Calculations on chlorine substituting for sulfur in a free-standing black-phosphorus-like puckered SnS monolayer with r2SCAN+rVV10 yield a q at EF = E_VBM + Eg/2 of 1 e.

Calculations on gaseous Cu(hfac) (name: (hexafluoroacetylacetonato)copper) with ωB97M-V//ωB97X-D3(BJ) yield a C 2p AO contribution to the excess-electron MO (optimized anion) of 59 %, an O 2p AO contribution to the excess-electron MO (optimized anion) of 30 %, a F 2p AO contribution to the excess-electron MO (optimized anion) of 4 %, an excess-electron MO fraction outside the free atoms' occupied AO shells (optimized anion) of 4 % and a r_rms of the extra electron's orbital in the relaxed anion of 2.0 Å.

Calculations on the reaction CO* → C* + O* on Ni/Si-terminated NiSi(111) precovered with 13.0 Si per nm² (surface cell area 1.16 nm²) with RPBE//rev-vdW-DF2 (remark: the surface itself rearranges; the reactant is unbound in this method, so this means little) yield a barrier height from the adsorbed reactant to the transition state of 0.93 eV.

Calculations on gaseous InCl3(OH2) (name: aquatrichloroindium) with ωB97M-V//ωB97X-D3(BJ) (remark: not checked against measurements) yield a vertical ionisation energy (VIE) of 11.39 eV, an IP_ad of 10.33 eV, an EA_v of 0.44 eV, an adiabatic electron affinity for forming the anion as weakly bound fragments of 2.00 eV and an E(neutral) − E(anion) at the optimised anion geometry (weakly bound fragments) of 3.85 eV.

Calculations on a Ga atom (bonded to 4 O; 3.43 Å from the defect) at interstitial H (charge -1; as H on metal; nearest metals In at 1.8 Å, In at 2.6 Å, In at 3.2 Å, In at 3.4 Å and Ga at 3.4 Å) in amorphous In-Ga-Zn oxide (In:Ga:Zn = 1:2:1) with DFT-r2SCAN (remark: not checked against measurements; a learned potential made the glass; usually not the lowest form at this charge; without the cell's charged background, about 0.2 eV higher per unit of positive charge; with the core hole its sign may differ) yield a Ga 1s binding energy shift in the initial-state approximation, relative to the Ga mean in the pristine film of 0.22 eV and an initial-state ΔBE(Ga 1s) vs. the same atom without the defect of -0.08 eV.

Calculations on a Cl atom (in Cl3Hf; bonded to Hf; Cl-Hf 2.33 Å) of reacted HfCl4 (split into Cl3Hf (on F and O) and Cl (on Al)) on amorphous Al2O3 with 7.2 F atoms/nm² (adsorbed at an areal density of 0.90/nm²) with r2SCAN ΔSCF on r2SCAN+rVV10 geometries (remark: not checked against measurements; one small patch, and a learned potential made the glass; the surface is metastable, as it has a lower form; other products may be lower) yield a Cl 2p3/2 binding energy shift relative to Cl bonded to Hf in gas-phase HfCl4 of -0.79 eV, a Cl 2p3/2 binding-energy shift excluding final-state relaxation, relative to Cl bound to Hf in gaseous HfCl4 of 0.12 eV and a final-state component ΔE_final of the Cl 2p3/2 shift from Cl bonded to Hf in HfCl4 gas of -0.91 eV.

Calculations on the gas-phase reaction MoEtCl5 → MoCl5 + Et with ωB97M(2)//PBE0-D3(BJ) yield an enthalpy of bond dissociation at 298 K of 67.2 kJ mol⁻¹.

With rev-vdW-DF2//r2SCAN+rVV10, we obtain for the removal of one surface atom as HfF4(g) on amorphous HfO2 with 6.7 OH per nm², after adsorbing 3.3 HF per nm² (1.20 nm² cell) (remark: not checked against measurements; a rebuilt layer, which a real surface needn't reach; an upper bound; one patch of a glass that a learned potential made) an energy cost of removal at the easiest site found, with any ligands abstracted from the surface of 4.37 eV.

Calculations on the gas-phase dissociative electron attachment e⁻ + GeMe3(OPh) → GeMe2(OPh)⁻ + CH3 with r2SCAN-D4//ωB97X-D3(BJ) (remark: not checked against measurements) yield a 0 K thermochemical threshold energy of 1.17 eV.

Calculations on Ag in place of one Ni atom 3.8 Å below the Si-terminated NiSi2(111) surface with RPBE on rescaled rev-vdW-DF2 geometries (remark: the same calculation in rev-vdW-DF2 missed its lab check on pure metals; metastable, as a structure with a displaced host atom lies lower) yield an Ag-on-Ni substitutional formation energy E_form with chemical potentials from the elemental solids (Ni ferromagnetic) of 3.33 eV.

Calculations on the reaction SiCl4(g) → SiCl3* + Cl* (dissociative adsorption) at the two atoms of one dimer (bare Si and bare Si) on otherwise H-saturated Si(001)(2×1) (2.36 nm² surface cell) with rev-vdW-DF2//r2SCAN+rVV10 (remark: r2SCAN+rVV10 missed its lab check on barriers) yield a barrier height referenced to the adsorbed state of 0.31 eV, a transition-state energy relative to the separated reactants of -0.07 eV, a reverse activation barrier Ea(rev) of 2.40 eV and an Ea,overall (largest energy increase from any state to a later one) of 0.31 eV.

Calculations on the second transition state in the aqueous cleavage of the Ge-Ge bond of GeH3-GeH3 (a cluster model of germanium) by OH⁻ (3 further explicit waters, etchant at 1 mol/L, direct path with no adduct; at this point: H transfer) with B3LYP-D4/C-PCM yield a Ge-Ge bond distance (bond to the leaving group) of 4.143 Å and an imag. freq. (abs. value) of 1300 cm⁻¹.

With DFT (LDA), we obtain for Gd-doped wurtzite AlN with Gd on 8.33% of cation sites ((0001) film, -1% epitaxial strain, one Al44Gd4N48 SQS supercell) (remark: not checked against measurements) a stiffened longitudinal acoustic velocity along c of 9.57 km s⁻¹.

With rev-vdW-DF2//r2SCAN+rVV10, we obtain for the reaction Ni* + Hacnac(g) → Ni(acnac)* + H* (on O) (acnac = 4-iminopent-2-en-2-olate) at a top Ni atom (originally bonded to 5 O) on unpassivated NiO(100) surface (1.38 nm² surface cell) (remark: not checked against measurements) a reaction energy of the ligand uptake step of -0.93 eV.

With r2SCAN with half a core hole, we obtain for an O atom (neighbours Zn at 1.97 Å (which has 4 O), Zn at 1.97 Å (4 O), Zn at 2.05 Å (4 O), In at 2.20 Å (6 O)) in amorphous InGaZnO4 (cooled at 270 K/ps) (defect-free, quenched sample 4, 1 eV broadening, energy scale calibrated to ZnO's measured peak) (remark: such values missed their lab check; a learned potential made the glass) an oxygen K-edge photoabsorption onset (defined by σ reaching 0.25 Mb) of 531.95 eV, an O K-edge XAS intensity-weighted average energy (IWAE, 528–548 eV) of 538.74 eV, an O K-edge XANES peak energy (peak 1 of 3) of 535.1 eV, an E_peak (O K-edge XAS, 2nd of 3 peaks) of 543.6 eV and an O K-edge absorption peak energy (3rd of 3 peaks) of 546.2 eV.

With ωB97M-V/SMD//B3LYP-D4, we obtain for the first transition state in the aqueous oxidation of the Ge-Si bond of Ge(OSiH3)2(SiH3)-SiH3 (a cluster model of SiGe under its native oxide) by HO2⁻ (3 further explicit waters, etchant at 1 mol/L, multistep oxidation; at this point: Si-O forms) a Wiberg bond index of the Ge–Si bond to the leaving group of 0.93, a central Ge atomic charge (IAO) of 0.81 e and an IAO charge on the leaving Si of 0.48 e.

Calculations on the gas-phase ion-pair formation e⁻ + HfCp(NMe2)2 → HfCp(NMe2)⁺ (rearranged) + NMe2⁻ + e⁻ with PBE0-D3(BJ)//ωB97X-D3(BJ) (remark: not checked against measurements) yield a 0 K thermochemical threshold energy of 8.84 eV.

Calculations on hexagonal HfMoP (#189) (r2SCAN-relaxed structure) with DFT-PBEsol yield a ρ₀λ product along a (constant mean free path approximation) of 39.2 ×10⁻¹⁶ Ω m², a (ρ₀λ)_c, constant mean free path of 17.1 ×10⁻¹⁶ Ω m² and a ρ×λ figure of merit (constant mean free path, from the isotropic average of the conductivity tensor) of 27.4 ×10⁻¹⁶ Ω m².

Calculations on the gas-phase ion-pair formation e⁻ + Rh(NMe2)2 → Rh(NMe2)⁺ + NMe2⁻ + e⁻ with r2SCAN-D4//ωB97X-D3(BJ) (remark: not checked against measurements; a ground state's spin is unsure) yield a 0 K thermochemical threshold energy of 9.05 eV.

Calculations on HF on the clean bixbyite In2O3(111) surface (0.56 intact molecules per nm²) with RPBE-D3//r2SCAN+rVV10 (remark: not checked against measurements; at best metastable, as a reacted form is lower in r2SCAN+rVV10) yield an energy of adsorption, negative when adsorption is favorable of -0.18 eV.

Calculations on the splitting of the Ge–H bond in Ge(GeH3)2F–H (a cluster mimicking Ge) on reaction with HF under aqueous conditions (extra explicit waters: 3, etchant: 1 M, mechanism: associative) with ωB97M-V/SMD//B3LYP-D4 (remark: this method missed its lab check; the change with temperature is unreliable; ωB97M-V's barriers for Ge and SiGe are far above those from measured etch rates) yield a ΔG‡(80 °C, largest rise from reactants or any earlier minimum) of 131.4 kJ mol⁻¹ and a log10 k (Eyring, per bond, k in s⁻¹, 80 °C, 1 M etchant) of -6.6.

Calculations on bond cleavage in isolated MnI(CO)2⁻ giving MnI(CO)⁻ + CO with ωB97M-V//ωB97X-D3(BJ) (remark: not checked against measurements; spin-contaminated) yield a ΔE of dissociation at 0 K of 1.10 eV.

Calculations on Si(CH3)2(OH)–OSi(OH)3 + HF·H3O⁺ (aqueous Si–O cleavage, low-k OSG cluster model) (reactants plus 3 explicit H2O, preformed etchant complex conc. 1 M, direct non-adduct route) with LC-ωPBE-D3(BJ)/SMD//B3LYP-D4 (remark: this method missed its lab check) yield a free energy of the pre-reaction complex with respect to the isolated reactants at 25 °C of 17.2 kJ mol⁻¹, a G(TS) − G(separated reactants) for Si–F bond making, Si–O bond breaking and 3 H transfers at 25 °C of 81.2 kJ mol⁻¹ and a Gibbs free energy of the product complex relative to the separated reactants at 25 °C of 11.8 kJ mol⁻¹.

With rev-vdW-DF2, we obtain for the reaction C2H5* → CH3* + CH2* on Al/Rh-terminated RhAl(110) a C–C distance at the transition state (breaking bond) of 2.04 Å, an abs(ν_imag) at the TS, rigid slab of 487 cm⁻¹, a net QTAIM charge on the adsorbate in the transition state of -0.53 e and a ΔZPE‡ (forward) of -0.09 eV.

Calculations on interstitial Cr in HfZrO4 (Cmmm) (with the pure elements as reservoirs) with DFT-HSE06 (remark: a lower state may be missing; a hybrid suits this metal reservoir poorly; not checked against measurements) yield a midgap formation energy of -0.92 eV, a lowest-formation-energy charge state at midgap of 3 e, a defect formation energy ΔHD,q (q = +4, EF = EV) of -9.54 eV, a defect formation energy ΔHD,q (q = +3, EF = EV) of -8.90 eV, a defect formation energy ΔHD,q (q = +2, EF = EV) of -5.30 eV and a defect formation energy ΔHD,q (q = +1, EF = EV) of -0.92 eV.

With PBEsol (partly with r2SCAN force constants) + T-matrix and Boltzmann transport, we obtain for the H_As defect in cubic AlAs (defect charge +2, H in a relaxed off-site position, scattering by free carriers excluded, 1e20 defects per cm³) (remark: the same calculation in r2SCAN missed its lab check on dopants that give free carriers; the defect's scattering is probably a little low) an average phonon-defect scattering rate at 0.5 THz of 0.16 ns⁻¹, an average phonon-defect scattering rate at 1 THz of 3.0 ns⁻¹, an average phonon-defect scattering rate at 1.5 THz of 23 ns⁻¹, an average phonon-defect scattering rate at 2 THz of 120 ns⁻¹, an average phonon-defect scattering rate at 3 THz of 110 ns⁻¹ and an average phonon-defect scattering rate at 4 THz of 110 ns⁻¹.

Calculations on TiO2 (anatase, 16 f.u.) with 2 of the Ti sites occupied by Lu and 1 of the O sites vacant (lowest arrangement found, stress-free, space group Pm, the ideal anatase cell's axes a ≤ b, single domain at 0 K and fixed strain) with DFT (LDA) (remark: the same calculation in r2SCAN+rVV10 missed its lab check; functionals disagree on whether it's polar; the cell is polar, so this may be a frozen ferroelectric's response) yield an average static dielectric constant of 64.5, a static κ along the a axis of 75.4, a b-axis static dielectric constant of 96.0 and a c-axis static dielectric constant of 22.0.

With r2SCAN+SOC + Boltzmann transport with a constant relaxation time, we obtain for LaRhIn (P-62m) (r2SCAN structure) (remark: the same calculation in r2SCAN missed its lab check on Hall coefficients for a constant mean free path; a component's sign depends on the scattering that is assumed) an ordinary low-field Hall coefficient RH for B ∥ a at 295 K (negative for electrons) of -2.54 ×10⁻¹⁰ m³/C, an ordinary weak-field Hall coefficient at 295 K with the field along the c axis (negative for electron-like carriers) of -3.76 ×10⁻¹⁰ m³/C and a directionally averaged low-field Hall coefficient R0 at T = 295 K of -2.95 ×10⁻¹⁰ m³/C.

With DFT-HSE06, we obtain for B on Si's site next to F on O's site in alpha-quartz SiO2 (P3221) (charge -1, spin 1/2, about C1 symmetry, nucleus: Si with 3 O at 1.65 Å, with the most spin) (remark: this charge is never the stable one; the isotropic part lacks core polarization) a ²⁹Si Fermi contact term of -1550 MHz and an anisotropic ²⁹Si hyperfine constant b (A∥ = a + 2b) of -55.5 MHz.

Calculations on the aqueous cleavage of the Si-C bond of Si(OH)3-C2H5 (a cluster model of a low-k film, as made or after a plasma) by F⁻ (3 further explicit waters, etchant at 1 mol/L, associative path) with r2SCAN-D4/SMD//B3LYP-D4 (remark: this method missed its lab check) yield a ΔG‡(25 °C, largest rise from reactants or any earlier minimum) of 154.0 kJ mol⁻¹ and a log10 k (Eyring, per bond, k in s⁻¹, 25 °C, 1 M etchant) of -14.2.

Calculations on the gas-phase dissociative ionization e⁻ + Ir(acac)(CO) → Ir(acac) + CO⁺ + 2 e⁻ (acac: acetylacetonato) with B2GP-PLYP-D3(BJ)//ωB97X-D3(BJ) (remark: not checked against measurements) yield a 0 K thermochemical threshold energy of 17.28 eV.

Calculations on the gas-phase protolysis SiH3N(CH3)2 + N2H4 → SiH2(N(CH3)2)(NHNH2) + H2 with transition-state theory with Eckart tunneling on ωB97M-V//ωB97X-D3(BJ) (remark: this method missed its lab check on rates) yield a log10(k∞/cm³ molecule⁻¹ s⁻¹) at 100 °C of -33.0, a log10(k∞/cm³ molecule⁻¹ s⁻¹) at 200 °C of -29.3, a log10(k∞/cm³ molecule⁻¹ s⁻¹) at 300 °C of -26.8 and a log10(k∞/cm³ molecule⁻¹ s⁻¹) at 400 °C of -25.0.